DFT-r2SCAN predicts that Cd2MgTe3 [Imm2] (remark: without LO-TO splitting) has a highest phonon wavenumber at q = 0 (without LO–TO splitting) of 248 cm-1.